r2SCAN+rVV10 predicts that a C atom (bonded to 3 H and C; one of 2 alike) of intact adsorbed AlMe2(OiPr) on bare MgO(100) (coverage 0.71 per nm²) has a length of the shortest carbon–hydrogen bond of 1.09 Å, a C-H bond length (max) of 1.10 Å, a C-C bond distance of 1.52 Å and a height z (z = 0 at the top heavy atom of the adsorbate-free surface) of 3.3 Å.

r2SCAN meta-GGA gives amorphous Ta40W35Si25 with one added Sb atom (largest-void insertion with ionic relaxation, mean of the per-site values) (remark: this method missed its lab check; a learned potential made the glass; an estimate, as the glass settled further at some sites; single hops understate the barrier to diffusion) an E_sol(TS) of the lowest-barrier hop, ref. bulk Sb of 3.72 eV.

HSE06 hybrid DFT gives V_O near the HfO2/Si(001) interface (2.7 Å into the amorphous HfO2 from interface 1, the upper (001) face of Si against HfO2, total charge 0, reaction: the O vacancy + H2 → 2 H on its cations) (remark: one path at one site in one model; the start was held apart, and is no minimum; the H2 is bound to the site; a doubtful saddle; no saddle lies above both ends; not checked against measurements) an Ea (forward) of 0.00 eV.

r2SCAN ΔSCF on r2SCAN+rVV10 geometries predicts that an F atom (bonded to Mo; accepting an H bond from O) of intact adsorbed MoF6 on hydroxyl-terminated monoclinic HfO2 (-111) (terminal OH: 2.3 nm⁻², bridging OH: 2.3 nm⁻², H2O: 2.3 nm⁻²) (adsorbed at an areal density of 0.76/nm²) (remark: its lab check passed, but had no case like this; a bond of the surface opens; less sure, as electrons probably drifted into a level that the hole pulls down) has an EB(F 1s) (adsorbate-free surface E_vac = 0, calibrated to one experimental line) of 690.14 eV.

r2SCAN meta-GGA predicts that an O atom (bonded to 1 Ga and 3 Zn; 2.71 Å from the defect) at an O vacancy holding one H (charge -1; as H on metal; the missing O was bonded to 2 In and 2 Zn; nearest metals In at 1.7 Å, In at 2.1 Å, Zn at 2.3 Å, Zn at 2.3 Å and In at 3.2 Å) in amorphous In-Ga-Zn-O (In:Ga:Zn = 4:2:3) (remark: such values missed their lab check; a learned potential made the glass; metals trap two of the electrons, and in HSE06 such forms are almost never as stable as charge +1) has a C_Q(¹⁷O) of -1.58 MHz and an EFG asymmetry parameter η of 0.41.

r2SCAN on r2SCAN+rVV10 geometries predicts that one HCl molecule in amorphous-phase GeS2 (remark: not checked against measurements; a learned potential made the glass; for the intact gas, which may also react with the glass; may be too low, as a cell with no path isn't counted; in some cells the top is approximate, as no saddle converged) has a median permeation barrier over 4 cells (highest point on the lowest-barrier path through the glass, relative to the free gas) of 0.64 eV and an energy barrier for diffusion along the easiest path through the glass (highest point minus lowest-energy site, median of 4 supercells) of 0.81 eV.

RPBE gives the Σ11 (113)[1-10] symmetric tilt grain boundary in fluorite NiSi2 (0 K tensile test along the GB normal without lateral cell relaxation, 450 eV cutoff, 42-site bicrystal with a minimum width of 3.8 Å and a boundary every 12 Å) (remark: not checked against measurements; a rearranged structure's, as it gave way in part first, so it may depend much on the loading steps; usually a few % past an instability) an ideal tensile strength σ_max (peak normal stress) of 16.2 GPa.

rev-vdW-DF2 predicts that the band of the antisymmetric Ru-C stretch of C bonded to O and Ru (one mode per cell) at the reacting site before the step O-Ru(C5H5)(CO)2* + H2O → O-Ru(OH)(CO)2* + CpH (earlier: RuCpEt(CO)2 binds at O-H and loses Et as C2H6) on (101)-oriented alpha-cristobalite SiO2 with 4.9 Q3 Si-OH surface sites per nm² (1.6 nm² surface cell) has an average interatomic distance in the bonds that stretch of 1.870 Å.

HSE06 hybrid DFT predicts that the oxygen–sulfur complex (OC–SC) in 4H-silicon carbide (4H polytype, charge +1, spin 1/2, on the hexagonal site of C and the hexagonal site of C, about C1 symmetry, nucleus: Si with 3 C at 1.83 to 1.85 Å and 1 S at 2.18 Å, 3.05 Å from the atom with the most spin) (remark: probably depends on the cell's size; sensitive to the k-mesh; rough, as it's sensitive to the k-mesh; the isotropic part lacks core polarization) has a smallest-magnitude principal value of the ²⁹Si hyperfine tensor of -1.56 MHz, a ²⁹Si principal hyperfine coupling constant (intermediate in magnitude) of -2.07 MHz and a ²⁹Si principal hyperfine coupling constant of largest magnitude of -17.3 MHz.

a mean-field microkinetic model on optB88-vdW//rev-vdW-DF2 (worse than guessing on published processes) predicts that thermal ALD of CuAl2 on Al-terminated θ-CuAl2(001) from Cu(hfac)(cod), then Al(N(CH3)2)3, then H2 (doses: 10 Pa for 2 s then 100 Pa for 10 s then 100 Pa for 10 s, with 5 s purges, cod: 1,5-cyclooctadiene, hfac: hexafluoroacetylacetonate) (remark: this model missed its lab check; the precursor already loosens a ligand as it lands; the model has no sink for the precursor's carbon, so any that stays limits growth; saturation is unsure, as dense layers rebuild the surface; no growth of CuAl2, with solid C favoured; that may be false, as this functional puts deposition too far uphill) has a net Al deposition per ALD cycle at 200 °C of 0.00 atoms/nm², a net Cu deposition per ALD cycle at 200 °C of 0.00 atoms/nm², a net Al deposition per ALD cycle at 300 °C of 0.00 atoms/nm² and a net Cu deposition per ALD cycle at 300 °C of 0.0063 atoms/nm².

r2SCAN meta-GGA predicts that the recoil ejection of GeF from the surface of initially bare Ge(100), with buckled dimers (p(2×2)), then modified (added F: 4.7 per nm²) (kick along the outward normal to the group GeF as a whole, which has 3 Ge-Ge bonds to the surface and whose Ge lies 1.64 Å below the highest atom, 1.28 nm² cell at 0 K) (remark: this method missed its lab check on differences between elements' cohesive energies) has an energy to remove a neutral GeF fragment to infinity without any relaxation of 4.74 eV.

ωB97M-V//ωB97X-D3(BJ) gives the gas-phase addition reaction of MoO2Br2 with HF giving MoO(OH)Br2F (remark: not checked against measurements) a heat of reaction ΔH at 298 K of -10.5 kJ/mol, a reaction Gibbs energy ΔrG at 100 °C and 1 bar of 39.9 kJ/mol, a reaction Gibbs energy ΔrG at 200 °C and 1 bar of 53.7 kJ/mol, a reaction Gibbs energy ΔrG at 300 °C and 1 bar of 67.5 kJ/mol and a reaction Gibbs energy ΔrG at 400 °C and 1 bar of 81.1 kJ/mol.

ωB97M-V//ωB97X-D3(BJ) predicts that the gas-phase dissociative ionization e⁻ + SiI(NMe2)2 → SiI(NMe2) + NMe2⁺ (rearranged) + 2 e⁻ (remark: not checked against measurements) has a thermochemical threshold Eth(0 K) of 7.66 eV.

TASK predicts that a W vacancy (V_W) close to the interface between amorphous HfO2 and the underlying monolayer WSe2 (z = 3.2 Å into the ML WSe2 from interface 2, site with 6 Se nearest neighbours) (remark: one site in one model; one charge is only metastable; the same calculation in HSE06 missed its lab check) has a (+1/0) charge transition level above the VBM of monolayer WSe2 of -0.17 eV.

r2SCAN meta-GGA gives interstitial O near the interface of orthorhombic Hf0.5Zr0.5O2(100) on amorphous Al2O3 (4.1 Å into the amorphous Al2O3 from interface 1, bonded to 3 Al at charge 0, bonded to 3 Al at charge -2) (remark: one site in one model; the defect moves or rebonds away from this site; its depth differs with its charge; the same calculation in HSE06 missed its lab check) an effective correlation energy U_eff at charge state -1 of -0.75 eV.

r2SCAN meta-GGA predicts that Te on P's site next to interstitial H in zinc-blende GaP in F-43m (charge 0, atom: Ga with 1 H at 1.62 Å, 3 P at 2.34 Å and 1 Te at 3.03 Å, 1.6 Å from the defect) has a ground-state Bader charge of Ga of 0.84 e and a Bader charge difference Δq of Ga (defective minus pristine crystal) of 0.04 e.

ωB97M-V//ωB97X-D3(BJ) predicts that gaseous AlCl(iPr-amd) (name: chloro(N,N'-diisopropylacetamidinato)aluminium) (remark: not checked against measurements) has an adiabatic electron affinity (EA_a) of 1.06 eV.

PBEsol + harmonic transition-state theory on rescaled r2SCAN geometries and vibrations predicts that helium interstitial migration in trinickel aluminide in Pm-3m, No. 221 (at 1 bar He, assuming a dilute solution and no compound formation) (remark: not checked against measurements; run without spin, though r2SCAN would give the crystal moments) has a log10 permeability in atoms/(m·s) at 100 °C of -48.5, a log10 permeability in atoms/(m·s) at 400 °C of -19.2 and a log10 permeability in atoms/(m·s) at 800 °C of -5.6.

optB88-vdW//rev-vdW-DF2 gives breakdown of Rh(CH2CHCH2)2(CH2CHCH) already adsorbed on rhodium (100) into Rh(CH2CHCH2)2* and CH2CHCH* (remark: the same calculation in rev-vdW-DF2 missed its lab check; a bond is so stretched that an adsorbate may be little more than its pieces; the path may not begin at the reactant's pose) a forward barrier Ea,fwd, referenced to the adsorbed reactant of 0.17 eV.

DD-r2SCAN predicts that the arsenic–boron complex (AsN–BGa) in hexagonal gallium nitride (M_tot = 0 μ_B at q = +2, M_tot = 1 μ_B at q = +1) has a (2+/1+) defect level above the top of the valence band of 0.61 eV and a (2+/1+) defect level below the bottom of the conduction band of 3.08 eV.

r2SCAN ΔSCF on r2SCAN+rVV10 geometries gives an N atom (in C4H12InN2; bonded to 2 C and In) of the adsorbed product of the step O-H* + In(NMe2)3 → O-In(NMe2)2* + HNMe2 on (0001)-oriented wurtzite-phase ZnO, surface-hydroxylated to 5.6 bridging OH groups/nm² (adsorbed at an areal density of 0.92/nm²) (remark: its lab check passed, but had no case like this; the slab has an unscreened polarization field; the slab's own field lowers the top's lines by roughly 0.2 eV against the substrate's; the product may have lower forms) an EB(N 1s) (adsorbate-free surface E_vac = 0, calibrated to one experimental line) of 400.45 eV.

r2SCAN on HSE06 geometries predicts that the vacancy–hydrogen complex (Va_O–H_i) in zircon (ZrSiO4) (charge 0, spin 1/2, about Cs symmetry, nucleus: O with 1 Si at 1.62 Å and 2 Zr at 2.12 to 2.25 Å, 4.42 Å from the atom with the most spin, mean of 2 alike) (remark: this charge is never the stable one; the sign means little, as η is near 1) has a quadrupolar coupling constant χ of oxygen-17 of 2.25 MHz.

RPBE//r2SCAN+rVV10 predicts that the reaction H2O → OH* + H* (dissociative adsorption) on clean Ti(0001) (1.19 nm² supercell) (remark: not checked against measurements; its electronic state is in doubt; r2SCAN+rVV10's magnetism here may be an artefact) has an E_ads before reaction (negative = bound) of -0.38 eV, an energy change on going from the separated reactants to the product of -2.71 eV and an energy of the product at the best site found, relative to the separated reactants of -3.12 eV.

RPBE ΔSCF on r2SCAN+rVV10 geometries predicts that a C atom (in C3H8N; bonded to 3 H and C) of reacted Zr(NEtMe)4 (split into C9H24N3Zr (on Mo and O) and C3H8N (on Mo)) on Mo(110) surface with a 1/2 ML (2×1) oxygen overlayer in threefold sites (adsorbed at an areal density of 0.55/nm²) (remark: not checked against measurements; other products may be lower) has a core-level C 1s binding-energy shift (relative to C bonded to 3 H and C in gaseous Zr(NEtMe)4, after adding the adsorbate-free surface's work function) of -0.39 eV.